Calculated properties

At the r2SCAN+rVV10 with HSE06 band edges level, a cubic CdS(110)/As₂S₃(010) heterostructure, lattice match 2 shows a valence-band offset (CdS minus As₂S₃) of -0.205 eV and a conduction-band offset (CdS minus As₂S₃) of -0.799 eV.